Calculated properties

At the HSE06 level, Li2MgSi2Te2Se4 in P1 shows a calculated band gap of 2.61 eV. Experimentally, P2O5 (amorphous) has a shear modulus of 12.1 GPa and a Young's modulus of 31.3 GPa (293 K). At the r2SCAN level, O'-form P2O5 shows a shear modulus of 40 GPa and a Young's modulus of 93 GPa. According to r2SCAN, SnK4Se4 in Pnma has a volume of 35.1 Å³/atom. According to r2SCAN, Nb4Ba3CsO13 in P4/mmm has a formation energy of -3.08 eV/atom. According to r²SCAN+rVV10, Mo6Ta9CsN18 in P-62m has a bulk modulus of 163 GPa. According to r2SCAN, Hf2Sc2CN3 in R-3m has a formation energy of -1.86 eV/atom. According to r²SCAN+rVV10, GdAg15Hg8CdGe7Te16Se16 in P1 (remark: the magnetic order is undecided) has a magnetic moment of 0.11 μB/atom. At the HSEsol level, Al16HgPb7Se16S16 in P2 shows a magnetic moment of 0.00 μB/atom.